Computed values

Q: What does PBEsol on r²SCAN geometries give for boron on a nitrogen site at a coherent twin boundary on (111) passing through the cation plane in titanium nitride [Fm-3m] (remark: not checked against measurements; the reference site may not be converged)?
A: The segregation energy at the site closest to the fault plane (negative = bound) is -0.003 eV and the E_seg at the most stable site near the fault, negative for binding is -0.036 eV.

Q: What does r²SCAN+rVV10//rev-vdW-DF2 give for the reaction cyclo[CH2CH2CHCHCH]* → CpH* + H* on Rh(111) (remark: not checked against measurements; the slab's lower magnetic state isn't used)?
A: The energy change of the surface reaction, each species adsorbed on its own is -0.45 eV.

Task: estimate the ωB97M-V//ωB97X-D3(BJ) result for gaseous B(OH)3 (name: trihydroxyborane).
Answer: O 2p character of the orbital vacated on vertical ionization 99 % and r.m.s. radius of the orbital that loses an electron on vertical ionisation 1.5 Å

Q: What does LAK + Boltzmann transport with a constant mean free path give for petříčekite (copper diselenide) (r2SCAN cell and atomic positions, with b > a > c) (remark: the same calculation in r2SCAN missed its lab check)?
A: The ordinary Hall effect (OHE) coefficient in a weak a-axis magnetic field at 295 K (negative for electrons) is 1.18 ×10⁻¹⁰ m³/C, the ordinary Hall coefficient for B ∥ b and ωcτ ≪ 1 at 295 K (RH < 0 for electrons) is 1.85 ×10⁻¹⁰ m³/C, the low-field ordinary RH (295 K, H ∥ c) is 3.33 ×10⁻¹⁰ m³/C and the ordinary Hall coefficient R0 in the weak-field limit at 295 K, averaged over directions (negative for electron-like carriers) is 2.12 ×10⁻¹⁰ m³/C.

Task: estimate the B2GP-PLYP-D3(BJ)//ωB97X-D3(BJ) result for the gas-phase dissociative ionization e⁻ + GaH(NEtMe) → GaH + NEtMe⁺ (rearranged) + 2 e⁻ (remark: not checked against measurements).
Answer: thermochemical threshold at 0 K 6.88 eV

Q: What does transition-state theory on optB88-vdW//r²SCAN+rVV10 give for tetrakis(dimethylamido)hafnium adsorbed on a full inhibitor layer of methanethiol (bound by MeSH → CH3S* + ½ H2; 6.1 per nm²), less one molecule per cell, on pristine Cu(111) (in-plane cell area 1.48 nm², pressure of the gas 10 Pa) (remark: not checked against measurements; the inhibitors move aside, over an unknown barrier; with estimated vibrations)?
A: The log10 of the fractional coverage of physisorbed or chemisorbed intact molecules in equilibrium with the gas at 250 °C, not counting reactions is -13.2.

Task: estimate the r²SCAN+rVV10 result for the reaction O-H* + W(NtBu)2(NMe2)2 → O-W(NtBu)2(NMe2)* + HNMe2 (first ligand exchange) on hydroxylated α-Al2O3(0001) surface (15.3 bridging OH nm⁻²) (1.37 nm² surface cell).
Answer: TS distance between the H and N atoms that become bonded 1.28 Å, TS distance between the W and O atoms that become bonded 2.19 Å, d(O–H) at the TS (bond cleaved) 1.20 Å, d(W–N) at the TS (bond cleaved) 2.17 Å and lower bound on ν_imag at the transition state 593 1/cm

Q: What does LAK + Boltzmann transport give for clean Zr-terminated Zr2Si(101) surface (CuAl2-type structure) (cleaved so that the top layer lies 0.38 Å above the next layer, (Si), 1×1 cell) (remark: the same calculation in r2SCAN missed its lab check on pure metals)?
A: The 1 − p, with p the Fuchs specularity parameter (0 for specular reflection) is 0.669, the surface-scattering contribution to the resistivity–thickness product per surface, thick-film limit, averaged over current directions is 38.35 μΩ cm nm, the surface-scattering contribution to the resistivity–thickness product per surface, thick-film limit, current along [010] is 28.83 μΩ cm nm, the surface-scattering contribution to the resistivity–thickness product per surface, thick-film limit, current along [10-1] is 48.45 μΩ cm nm, the drift-momentum loss fraction 1 − p on electron scattering, as calculated before relaxation (specular = 0) is 0.688 and the (ρ_film − ρ0)·t/2 for a thick film with two identical, totally diffuse surfaces is 57.31 μΩ cm nm.

Q: What does r²SCAN + Boltzmann transport with electron-phonon scattering give for A15 Mo3Ga [Pm-3n] (remark: this method missed its lab check on Hall coefficients for a constant mean free path)?
A: The low-field ordinary Hall constant at 295 K (positive if hole-like) is -0.537 ×10⁻¹⁰ m³/C and the 295 K carrier Hall mobility (phonon scattering only) is 2.1 cm²/Vs.

Q: What does ωB97M-V with measured sublimation enthalpies and rev-vdW-DF2's formation energy of the solid give for the reaction Rh(C2H4)2Cp(g) + SiHCl3(g) + 3/2 H2(g) → RhSi(s) + CpH(g) + 2 C2H4(g) + 3 HCl(g) (remark: this method missed its lab check)?
A: The enthalpy of reaction at 298 K is 0.42 eV.

Q: What does ωB97M(2) with measured sublimation enthalpies give for the decomposition reaction Ru(CO)4(g) → Ru(s) + 4CO(g) (remark: the same calculation in ωB97M-V missed its lab check)?
A: The enthalpy of reaction at 298 K is 0.87 eV.

Q: What does LAK with a full core hole on r²SCAN geometries give for an O atom (neighbours Zn at 1.99 Å (which has 3 O), In at 2.08 Å (5 O), In at 2.11 Å (5 O), Zn at 2.42 Å (4 O); 2.39 Å from the defect) at an O vacancy (charge 0; the missing O was bonded to 1 In and 3 Zn; nearest metals Zn at 1.5 Å, Zn at 1.7 Å, Zn at 1.7 Å, Zn at 2.7 Å and In at 3.0 Å) in non-crystalline In-Zn oxide of metal composition In:Zn = 1:1 (broadening width 1 eV, energies corrected to reproduce the experimental peak in ZnO) (remark: such values missed their lab check; a learned potential made the glass; it may ionize in a larger cell; includes a lasting rearrangement of the glass)?
A: The O K-edge absorption onset at a cross section of 0.25 Mb is 531.03 eV, the absorption-weighted mean photon energy ⟨E⟩ at the O K edge from 528 to 548 eV is 538.21 eV, the X-ray absorption peak energy Ep (O K edge, 1st of 2 peaks) is 533.4 eV and the O K-edge NEXAFS peak energy (2nd peak out of 2) is 542.0 eV.

Task: estimate the PBEsol on r²SCAN geometries result for vacancy-mediated lithium diffusion in tungsten carbide [P-6m2] (on the W sublattice, in a pair with one W vacancy) (remark: not checked against measurements).
Answer: binding energy of the solute–vacancy pair (positive values mean binding) 0.51 eV

Task: estimate the rev-vdW-DF2//r²SCAN+rVV10 result for (cyclopentadienyl)tris(dimethylamido)hafnium adsorbed on a full inhibitor layer of 3-hexyne (bound by hexyne → C6H9* + ½ H2; 3.4 per nm²) on pristine W(110) (1.48 nm² supercell) (remark: not checked against measurements).
Answer: molecular ΔE_ads (negative for binding) -0.71 eV

Q: What does rev-vdW-DF2//r²SCAN+rVV10 give for initially bare Si0.5Ge0.5(100), with buckled dimers (p(2×2)), after adsorbing 8.2 F per nm² (1.23 nm² cell) (remark: a rebuilt layer, which a real surface needn't reach; one random arrangement of the alloy; r2SCAN+rVV10 missed its lab check on level shifts)?
A: The vacuum potential energy step change from the unmodified surface, relative to the deep-slab potential is 0.93 eV.

Q: What does r²SCAN + T-matrix and Boltzmann transport give for a substitutional scandium atom (ScSi) in diamond cubic silicon [Fd-3m] (defects of charge -1 at 1 × 10²⁰ cm⁻³, no scattering by free electrons or holes) (remark: this method missed its lab check on dopants that give free carriers; its structure depends on the supercell's size)?
A: The LTC at 300 K with the defect modelled solely by its mass difference ΔM is 143 W/(m K) and the κL (300 K, defect IFC perturbation only) is 68.1 W/(m K).

Q: What does r²SCAN+rVV10 give for planar-constrained hexagonal h-AlN with 8.33% of the cations replaced by Yb (stress-free, Al44Yb4N48 SQS supercell, one configuration)?
A: The volume per cation is 20.42 Å³ and the ratio of the c to the a lattice parameter is 1.263.

Q: What does ωB97X-D3(BJ) give for gaseous NbCl2⁻ (triplet, anion of: niobium dichloride) (remark: a ground state's spin is unsure)?
A: The ZPE correction is 0.049 eV.

Q: What does PBEsol + defect scattering theory give for a nitrogen interstitial (N_i) in tantalum disilicide [P6222] (remark: not checked against measurements)?
A: The direction-averaged residual resistivity per atomic percent in the dilute limit is 45.8 μΩ cm per at.%.

Task: estimate the HISS result for H_i near the a-HfO2/a-SiO2 interface (z = 3.8 Å into a-HfO2 (z = 0 at interface 1), nearest bonded atoms 1 O at q = +1 and 3 Hf at q = -1, εF = ε_VBM of a-HfO2, μ set by molecular H2) (remark: one site in one model; not checked against measurements).
Answer: formation energy (q = +1) -4.20 eV, formation energy (q = 0) 2.47 eV and formation energy (q = -1) 4.95 eV

Task: estimate the r²SCAN+rVV10 result for a surface O atom (bonded to 2 H and Zr; donating an H bond to F; 0.9 Å above the adsorbate-free surface's top heavy atom) beside reacted HF (split into F (on Zr) and H (on O)) on hydroxylated monoclinic ZrO2(-111), with 4.5 bridging OH per nm² (coverage 0.75 per nm²) (remark: other products may be lower).
Answer: smallest bonded O–H distance 0.97 Å, d_max(O–H) 0.99 Å, bonded O–Zr distance 2.32 Å and r(H···F) as hydrogen-bond donor 1.66 Å

Task: estimate the r2SCAN result for an O atom (bonded to 1 In, 1 Ga and 2 Zn; 2.85 Å from the defect) at an O vacancy (charge +2; the missing O was bonded to 3 Ga; nearest metals Ga at 1.7 Å, Ga at 2.1 Å, Ga at 2.7 Å, Ga at 2.7 Å and In at 3.3 Å) in a-InGaZnO4 cooled at a rate of 3 × 10¹² K/s (remark: not checked against measurements; a learned potential made the glass; includes a lasting rearrangement of the glass; without the cell's charged background, about 0.2 eV higher per unit of positive charge; with the core hole its sign may differ).
Answer: initial-state O 1s binding energy relative to the average for oxygen in the defect-free film 0.10 eV and O 1s BE shift (initial state only, same atom, defective minus pristine) -0.07 eV

Q: What does B2GP-PLYP-D3(BJ)//ωB97X-D3(BJ) give for the gas-phase dissociative ionization e⁻ + AsH2(SiMe3) → AsH2⁺ + SiMe3 + 2 e⁻ (remark: not checked against measurements)?
A: The thermochemical threshold at 0 K is 12.29 eV.

Q: What does r²SCAN+rVV10 give for a stack of MoS2, WS2 and WS2 (bottom to top) in AbA BaB CbC stacking (registry given bottom first, anions in caps, strained to a shared lattice constant a) (remark: not checked against measurements)?
A: The layer-projected weight of the conduction band minimum (CBM) on layer 2 from the bottom is 0.00 % and the layer-projected weight of the conduction band minimum (CBM) on layer 3 from the bottom is 0.00 %.